low-cristobalite SiO$_2$ (101) facet terminated by single silanols at 4.9/nm², surface O atom (bonded to Si, and to Mo of the adsorbate; 0.3 Å below the adsorbate-free surface's top heavy atom) beside the adsorbed product of the step O-H* + MoOCl4 → O-MoCl4(OH)*, 0.61 nm⁻² coverage
functional: r2SCAN ΔSCF on r2SCAN+rVV10 geometries
remark: its lab check passed, but had no case like this; the product may have lower forms
O 1s XPS binding energy referred to the vacuum level of the surface before adsorption and calibrated to a single measured peak: 537.28 eV
oxygen 1s core-electron binding energy shift (ΔCEBE) from the same level in the substrate: -0.69 eV
O 1s initial-state shift vs. the substrate line: 0.75 eV
final-state (screening) contribution to the O 1s binding energy shift from the substrate line: -1.44 eV

alpha-Ga$_2$O$_3$, substitutional boron impurity at the gallium site, neutral, B relaxed off-center, defect concentration 1 × 10²⁰ cm⁻³, 300 K, RTA
functional: PBEsol (partly with r2SCAN force constants) + T-matrix and Boltzmann transport
remark: the same calculation in r2SCAN missed its lab check; the change in the bonds probably reaches beyond the atoms calculated
50% accumulation frequency of the lattice thermal conductivity: 2.3 THz
mean free path below which phonons carry 50% of the heat: 63 nm

gas-phase dissociative electron attachment e⁻ + PH2(OtBu) → PH(OtBu)⁻ + H
functional: B2GP-PLYP-D3(BJ)//ωB97X-D3(BJ)
remark: not checked against measurements
thermochemical reaction threshold ΔE(0 K): 2.44 eV

reaction OH* → H* + O* on Si-terminated tetragonal MoSi2(112) precovered with 12.1 O per nm², A = 1.24 nm²
functional: r2SCAN+rVV10//rev-vdW-DF2
remark: the same calculation in rev-vdW-DF2 missed its lab check on clean surfaces' barriers; the layer has a lower arrangement that the search missed; the barrier may be too high, as the path starts above the reactants' lowest state; the surface itself rearranges; may include a further rebuilding of the surface
transition-state destabilization relative to the clean surface, both energies referenced to the gas (positive = less stable): -0.22 eV

gas-phase reaction C6H5NH2 + Si(NH2)(OSiH3)3 → NH3 + Si(OSiH3)3(NHC6H5), second reactant: a molecular model of an amino group on oxide; surface modeled: silicon oxynitride
functional: transition-state theory with Eckart tunneling on ωB97M-V//ωB97X-D3(BJ)
remark: not checked against measurements
base-10 logarithm of the limiting high-pressure rate constant k$_∞$ in cm³ molecule⁻¹ s⁻¹ at 100 °C: -33.4
base-10 logarithm of the limiting high-pressure rate constant k$_∞$ in cm³ molecule⁻¹ s⁻¹ at 200 °C: -30.2
base-10 logarithm of the limiting high-pressure rate constant k$_∞$ in cm³ molecule⁻¹ s⁻¹ at 300 °C: -28.1
base-10 logarithm of the limiting high-pressure rate constant k$_∞$ in cm³ molecule⁻¹ s⁻¹ at 400 °C: -26.6

polar orthorhombic (Pca21) Hf0.5Zr0.5O2 with Y on 3.12% of the cation sites, Gd on 3.12% of the cation sites and compensating vacancies on 1.56% of the O sites, stress-free, one quasi-random Hf15Zr15YGdO63 cell, uniform polarization reversal through the tetragonal structure
functional: PBEsol
remark: the same calculation in r2SCAN+rVV10 missed its lab check; real films switch at far lower fields
intrinsic E$_c$ from the steepest slope of the path (forward): 10.6 MV/cm
intrinsic E$_c$ from the steepest slope of the path (backward): 8.2 MV/cm

TiSi$_2$ (Cmcm, orthorhombic), vacancy-mediated Si self-diffusion jump, Si(4c) → Si(4c) jump between equivalent sites, d = 2.51 Å, fractional displacement (0.5, 0, 0.5), site with nearest neighbor Si at 2.51 Å
functional: PBEsol
remark: not checked against measurements
migration barrier: 0.51 eV

bare W(110) slab, O atom (in CH3O2S; bonded to S, and to W of the surface; one of 2 alike) of reacted MeSO3H (split into CH3O2S (on W) and OH (on W)), 0.88 nm⁻² coverage
functional: r2SCAN on r2SCAN+rVV10 geometries
remark: other products may be lower
Q$_{Bader}$ of O (ground state): -1.28 e
O Bader charge (core-hole state, incl. hole charge): -0.80 e
Bader electrons gained by the adsorbate upon core-hole creation (overestimates the charge transfer): 0.65